DFT results

Task: estimate the GGA-PBE result for LiCuS (space group P63/mmc) (ε_biax = +3% in the (0001) plane, all other strains zero).
Answer: calculated energy band gap 0.52 eV
When LiCuS (phase not stated) is measured, the optical gap is 2.5 eV (forbidden direct transition assumed, sputtered film, optical transmission and reflection).